Ca2 Mg1 P3 Pt7 [No. 119]
functional: r²SCAN
plasma frequency ωp: 2.37 eV
Fermi velocity vF (rms): 3.67 ×10⁵ m/s
λ × ρ0: 35.3 ×10⁻¹⁶ Ω m²
ωp,min: 1.28 eV
largest principal value of ωp: 2.75 eV
resistivity × MFP along the best axis: 26.5 ×10⁻¹⁶ Ω m²

Li3 Pt4 Ti1 [No. 139]
functional: r²SCAN
plasma frequency ωp: 5.42 eV
Fermi velocity vF (rms): 8.06 ×10⁵ m/s
λ × ρ0: 14.1 ×10⁻¹⁶ Ω m²
ωp,min: 5.12 eV
largest principal value of ωp: 5.97 eV
resistivity × MFP along the best axis: 11.8 ×10⁻¹⁶ Ω m²

Ag4 Ca1 In2 Sr1 [No. 166]
functional: r²SCAN
plasma frequency ωp: 5.63 eV
Fermi velocity vF (rms): 8.63 ×10⁵ m/s
λ × ρ0: 14.0 ×10⁻¹⁶ Ω m²
ωp,min: 4.85 eV
largest principal value of ωp: 5.98 eV
resistivity × MFP along the best axis: 12.8 ×10⁻¹⁶ Ω m²

Ca6 Pt1 Zn5 [No. 65]
functional: r²SCAN
plasma frequency ωp: 5.01 eV
Fermi velocity vF (rms): 6.01 ×10⁵ m/s
λ × ρ0: 12.6 ×10⁻¹⁶ Ω m²
ωp,min: 4.67 eV
largest principal value of ωp: 5.22 eV
resistivity × MFP along the best axis: 11.6 ×10⁻¹⁶ Ω m²

Mg14 Si1 Y1 [No. 38]
functional: r²SCAN
plasma frequency ωp: 4.07 eV
Fermi velocity vF (rms): 6.08 ×10⁵ m/s
λ × ρ0: 19.5 ×10⁻¹⁶ Ω m²
ωp,min: 3.48 eV
largest principal value of ωp: 4.43 eV
resistivity × MFP along the best axis: 16.6 ×10⁻¹⁶ Ω m²

Ge3 Ir1 Y4 [No. 25]
functional: r²SCAN
plasma frequency ωp: 2.69 eV
Fermi velocity vF (rms): 3.14 ×10⁵ m/s
λ × ρ0: 23.6 ×10⁻¹⁶ Ω m²
ωp,min: 1.50 eV
largest principal value of ωp: 3.61 eV
resistivity × MFP along the best axis: 14.8 ×10⁻¹⁶ Ω m²

calcium monosilicide (CaSi) [No. 63]
functional: r²SCAN
plasma frequency ωp: 2.50 eV
Fermi velocity vF (rms): 3.69 ×10⁵ m/s
λ × ρ0: 31.4 ×10⁻¹⁶ Ω m²
ωp,min: 1.43 eV
largest principal value of ωp: 2.89 eV
resistivity × MFP along the best axis: 21.9 ×10⁻¹⁶ Ω m²

Nb1 Ti3 Zn2 [No. 123]
functional: r²SCAN
plasma frequency ωp: 2.62 eV
Fermi velocity vF (rms): 2.67 ×10⁵ m/s
λ × ρ0: 20.4 ×10⁻¹⁶ Ω m²
ωp,min: 1.72 eV
largest principal value of ωp: 2.96 eV
resistivity × MFP along the best axis: 16.1 ×10⁻¹⁶ Ω m²

ScHf2Fe4Si4 [C2/m]
functional: r²SCAN
plasma frequency ωp: 1.71 eV
Fermi velocity vF (rms): 2.92 ×10⁵ m/s
λ × ρ0: 51.4 ×10⁻¹⁶ Ω m²
ωp,min: 1.08 eV
largest principal value of ωp: 2.50 eV
resistivity × MFP along the best axis: 26.0 ×10⁻¹⁶ Ω m²

Hf1 Ni1 Pd1 [No. 107]
functional: r²SCAN
plasma frequency ωp: 4.75 eV
Fermi velocity vF (rms): 4.41 ×10⁵ m/s
λ × ρ0: 10.5 ×10⁻¹⁶ Ω m²
ωp,min: 3.55 eV
largest principal value of ωp: 5.24 eV
resistivity × MFP along the best axis: 8.84 ×10⁻¹⁶ Ω m²

Cu1 Nb1 P2 [No. 62]
functional: r²SCAN
plasma frequency ωp: 3.14 eV
Fermi velocity vF (rms): 3.97 ×10⁵ m/s
λ × ρ0: 20.9 ×10⁻¹⁶ Ω m²
ωp,min: 2.96 eV
largest principal value of ωp: 3.42 eV
resistivity × MFP along the best axis: 17.5 ×10⁻¹⁶ Ω m²

Ir5 Pd1 [No. 65]
functional: r²SCAN
plasma frequency ωp: 7.08 eV
Fermi velocity vF (rms): 5.17 ×10⁵ m/s
λ × ρ0: 5.50 ×10⁻¹⁶ Ω m²
ωp,min: 6.04 eV
largest principal value of ωp: 7.76 eV
resistivity × MFP along the best axis: 4.73 ×10⁻¹⁶ Ω m²